According to PET-OMat-S (machine-learned potential), WVN2 (P-6m2, no. 187) has a formation energy of -0.79 eV per atom.

According to r2SCAN, V2WGe6 (C222) (remark: doubtful: it includes the strain energy of another functional's geometry) has a formation energy of -0.04 eV per atom.

According to SCAN, SbVS4 (P3m1, no. 156) (remark: doubtful: it includes the strain energy of another functional's geometry) has a formation energy of -0.47 eV per atom.

At the r2SCAN level, Zr3HfO8 (Cmmm, no. 65) shows a formation energy of -3.77 eV per atom.

According to PBE, ScBN2 (P4/mmm, no. 123) has a formation energy of 0.12 eV per atom.

At the MACE-MPA-0+D3(BJ) (machine-learned potential) level, AlGaIn2Se6 (P-6m2, no. 187) shows a formation energy of -0.52 eV per atom.

At the vdW-DF-cx level, ReMoSe4 (P-6m2, no. 187) (remark: doubtful: it includes the strain energy of another functional's geometry) shows a formation energy of -0.39 eV per atom.

According to r2SCAN, Mo2Nb2Ge3Si5 (Amm2, no. 38) has a formation energy of -0.31 eV per atom.

At the r2SCAN level, WAs2 (I4/mmm, no. 139) (remark: doubtful: it includes the strain energy of another functional's geometry) shows a formation energy of 0.28 eV per atom.

According to r2SCAN, Al8P5As3 (Pm, no. 6) (remark: doubtful: it includes the strain energy of another functional's geometry) has a formation energy of -0.69 eV per atom.

At the SevenNet-l3i5 (machine-learned potential) level, Sn2Rb2O5 (P4/mmm, no. 123) shows a formation energy of -1.46 eV per atom.

According to PBEsol, luzonite-type InGa3P4 (P-43m, no. 215) has a formation energy of -0.33 eV per atom.

According to rSCAN, AgP2 (P21/c, no. 14) (remark: doubtful: it includes the strain energy of another functional's geometry) has a formation energy of -0.04 eV per atom. Experimentally, it has a formation enthalpy of -0.155 eV/atom (298 K).

According to PBE, Cu5Pt (P-3m1, no. 164) (remark: doubtful: it includes the strain energy of another functional's geometry) has a formation energy of -0.02 eV per atom.

According to PBEsol, LiTaO3 (R-3c) (remark: doubtful: it includes the strain energy of another functional's geometry) has a formation energy of -2.72 eV per atom. Measurements on LiTaO3 (hexagonal, R3c) find a formation enthalpy of -1419.2 kJ/mol (298 K).

At the LDA level, SbVSe4 (P-6m2) (remark: doubtful: it includes the strain energy of another functional's geometry) shows a formation energy of -0.24 eV per atom.